Computed values

Sr3Co2CmO8 in Cm | r²SCAN+U | formation energy -2.46 eV/atom
N2H8PtI6 in Fm-3m, No. 225 | r²SCAN+rVV10 | electron density of states mass 0.63 m_e | effective density of conduction states at 300 K 1.2e+19 per cm³ | distance to the next conduction band 1.35 eV | hole mass 0.95 m_e | hole density of states mass 4.2 m_e | effective density of valence states at 300 K 2.1e+20 per cm³
ZnAg2Ca4 in R-3m, No. 166 | DFT (r2SCAN) | states at the Fermi level 0.94 per eV per atom
Pb7SeBr12 in R-3, No. 148 | r²SCAN+rVV10 | mean Bader charge (Pb) 1.16 e | mean Bader charge (Se) -0.98 e | mean Bader charge (Br) -0.60 e
BaSrZnGa in R3m | r²SCAN+rVV10 | electrons per atom (filled shells, Ga 4p) 3.6 | band centre from the Fermi level (filled shells, Ga 4p) -1.60 eV
Ac2PrNa3Te6 in C2/m, No. 12 | r²SCAN+rVV10 | electron mass (along b) 0.40 m_e | electron mass (at 17° from the normal to the ab plane) 0.46 m_e | electron mass (at 17° from a) 0.57 m_e
TiMoCrMn in F-43m | DFT (r2SCAN) | magnetisation 0.18 T | spin polarisation at Fermi level -72 %
SnAl2Rh5Y2 in P4/mbm, No. 127, Mössbauer signal from 119Sn nuclei | DFT (r2SCAN) | isomer shift against CaSnO3 or SnO2 (Sn) 1.45 mm/s | quadrupole splitting (Sn) -0.61 mm/s | field gradient Vzz (Sn) 7.35 ×10²¹ V/m² | field gradient's asymmetry (Sn) 0.00